- Al0.5Ga0.5N(0001) surface, elsewhere covered by H, reaction NH2* + H* → NH3(g) (recombinative desorption) at two neighbouring top atoms (Ga-NH2 and Ga-H), 3/4-monolayer H on the top-layer atoms, 1.02 nm² in-plane cell: RPBE//r²SCAN+rVV10 (remark: not checked against measurements; one random arrangement of the alloy; the initial surface has a lower form; the surface rearranged as it relaxed) energy of the separated products relative to the initial state 2.17 eV, E_adsorbed products − E_reactants, before desorption 0.88 eV